Simulation summary

[DFT-r2SCAN] ordered K1.5Na0.5AuP in #11: electronic permittivity = 7.04
[DFT-r2SCAN] Tl3CuSn2Se3S3 in P63: volume = 25.1 Å³ per atom
[r2SCAN+rVV10] ZnBeP2Se6 in #146: energy of formation = -0.34 eV per atom
[DFT-r2SCAN] SrMg2Pt2 in I4/mmm: volume = 21.6 Å³ per atom
[r2SCAN+rVV10] BaGe4Si2 in #63: spin polarisation of the current, negative for the minority spin = 0.0 %, root-mean-square Fermi velocity = 8.23 10⁵ m/s, lowest plasma frequency of any direction = 1.72 eV, resistivity times mean free path = 20.8 10⁻¹⁶ Ω m², resistivity times mean free path, along the best axis = 8.2 10⁻¹⁶ Ω m², resistivity times mean free path, along the worst axis = 89.0 10⁻¹⁶ Ω m²
[DFT-r2SCAN] Pb2VO2F5 in P-1: density = 6.81 g/cm³, energy above competing phases = -22 meV/atom, cohesive energy = 4.66 eV/atom
[DFT-r2SCAN] Li3YSb2 in P-3m1: density = 4.57 g/cm³, energy above competing phases = -16 meV/atom, cohesive energy = 3.30 eV/atom
[r2SCAN, Reuss's bound at 300 K] DyPtGa in #62: Reuss bulk modulus at 300 K by r2SCAN = 117.3 GPa